Calculated properties

- gaseous Fe(iPr-amd), name: (N,N'-diisopropylacetamidinato)iron: G0W0@ωB97X-D3(BJ)//ωB97X-D3(BJ) (remark: not checked against measurements; a ground state's spin is unsure) EB of occupied level 43 (numbered from the HOMO, degenerate levels grouped) 26.8 eV, EB of occupied level 44 (numbered from the HOMO, degenerate levels grouped) 29.0 eV